Simulation summary

crystal	system	functional	remark	result
Zn₂SnO₄ (P₄₁₂₂) doped with Si on 3.12% of the Zn sites (7.7×10²⁰ cm⁻³)	periodic array of neutral dopants, site beside 4 O, at the undoped r2SCAN lattice, site symmetry 2, no spin-orbit coupling	r²SCAN	not checked against measurements; another form is close in energy, and other methods may prefer it	εF − εc for the undoped host with a jellium background at matched electron concentration 1.388 eV
InGaZnO₄ (R3m) doped with silicon to 4.9×10²⁰ atoms/cm³ (4% of the zinc sites)	crystal with Ga and Zn in separate layers, periodic array of neutral dopants, at the undoped r2SCAN lattice, site symmetry m, no spin-orbit coupling	r²SCAN	not checked against measurements	εF − εc for the undoped host with a jellium background at matched electron concentration 1.140 eV
2H-CdSe (P6₃mc) doped with Ga at 6.25% of the Cd sites (1.1×10²¹ Ga per cm³)	periodic array of neutral dopants, at the undoped r2SCAN+rVV10 lattice, no spin-orbit coupling	LAK on r2SCAN geometries	not checked against measurements	EF relative to the CB edge (undoped host, rigid bands, equal number of added electrons) 1.420 eV; electronic density of states at EF from the undoped band structure, rigidly filled with the same number of conduction electrons 2.1e+21 per eV per cm³
MgZnO₂ (Pmc2₁) with Zr replacing 3.12% of the Mg atoms, a dopant density of 6.6×10²⁰ cm⁻³	ordered alloy, periodic array of neutral dopants, at the undoped r2SCAN lattice, no spin-orbit coupling	r²SCAN	not checked against measurements	EF relative to the CB edge (undoped host, rigid bands, equal number of added electrons) 1.096 eV; electronic density of states at EF from the undoped band structure, rigidly filled with the same number of conduction electrons 2.3e+21 per eV per cm³